{"formula": "film of trigonal CaZn2As2(0001) on rhombohedral Al2O3(0001)", "xc": "r2SCAN+rVV10", "W_sep [J/m²]": 1.06, "closest atomic contact across the interface [Å]": 2.05, "interface dipole potential [eV]": 0.290}
{"formula": "film of cubic ZrMo2(110) on orthorhombic Sb2S3(100), coincidence cell 2", "xc": "r2SCAN+rVV10", "remark": "this method failed a lab check: work of separation", "W_sep [J/m²]": 3.39}
{"formula": "Fm-3m Pb(100) on Cmcm ZrGe2(010)", "xc": "r2SCAN+rVV10", "W_sep [J/m²]": 1.40, "closest atomic contact across the interface [Å]": 2.88, "work function of Pb minus that of ZrGe2 [eV]": -0.624}
{"formula": "P-6m2 MoP(10-10) on Cmcm NbB(010), fit 4", "xc": "r2SCAN+rVV10", "W_sep [J/m²]": 5.50, "closest atomic contact across the interface [Å]": 2.53, "work function of MoP minus that of NbB [eV]": 1.37}
{"formula": "film of cubic K2PtCl6(100) on cubic RbCl(100)", "xc": "r2SCAN+rVV10", "W_sep [J/m²]": 0.178, "closest atomic contact across the interface [Å]": 3.34, "interface dipole potential [eV]": 0.322}
{"formula": "film of cubic ZrMo2(100) on hexagonal MgTe(11-20)", "xc": "r2SCAN+rVV10", "remark": "this method failed a lab check: work of separation", "W_sep [J/m²]": 1.98}
{"formula": "film of face-centered cubic Au(111) on hexagonal NiSb(10-10)", "xc": "r2SCAN+rVV10", "W_sep [J/m²]": 1.58, "closest atomic contact across the interface [Å]": 2.65, "work function of Au minus that of NiSb [eV]": 0.427}
{"formula": "film of CsCl-type PrMg(100) on wurtzite-stannite Cu2MgSiS4(010)", "xc": "r2SCAN+rVV10", "remark": "this method failed a lab check: work of separation", "W_sep [J/m²]": 1.69}
{"formula": "film of hexagonal WN(10-10) on tetragonal WSi2(001)", "xc": "r2SCAN+rVV10", "W_sep [J/m²]": 1.99, "closest atomic contact across the interface [Å]": 1.83, "work function of WN minus that of WSi2 [eV]": 0.416}
{"formula": "P-1 Ca2V2O7(100) on I41/a HfGeO4(001)", "xc": "r2SCAN+rVV10", "W_sep [J/m²]": 1.23, "closest atomic contact across the interface [Å]": 1.97, "interface dipole potential [eV]": -0.912}
{"formula": "film of tetragonal K2PtCl4(111) on matlockite-type CaHBr(001)", "xc": "r2SCAN+rVV10", "W_sep [J/m²]": 0.152, "closest atomic contact across the interface [Å]": 3.22, "interface dipole potential [eV]": -0.183}
{"formula": "film of body-centered cubic Ra(110) on MAX-phase Ti2GaN(0001)", "xc": "r2SCAN+rVV10", "W_sep [J/m²]": 1.80, "closest atomic contact across the interface [Å]": 3.18, "work function of Ra minus that of Ti2GaN [eV]": -2.49}
{"formula": "film of pyrochlore-type La2Zr2O7(110) on tetragonal AuI(001)", "xc": "r2SCAN+rVV10", "W_sep [J/m²]": 0.248, "closest atomic contact across the interface [Å]": 2.75, "interface dipole potential [eV]": -0.115}
{"formula": "film of face-centered cubic Au(111) on tetragonal CuInS2(101)", "xc": "r2SCAN+rVV10", "remark": "this method failed a lab check: work of separation", "W_sep [J/m²]": 0.981}
{"formula": "film of cubic ZnTe(100) on orthorhombic CuSbS2(001)", "xc": "r2SCAN+rVV10", "W_sep [J/m²]": 0.469, "closest atomic contact across the interface [Å]": 2.34, "interface dipole potential [eV]": 0.685}
{"formula": "film of tetragonal Hf5Te4(100) on rhombohedral Ga2O3(01-12)", "xc": "r2SCAN+rVV10", "remark": "this method failed a lab check: work of separation", "W_sep [J/m²]": 0.972}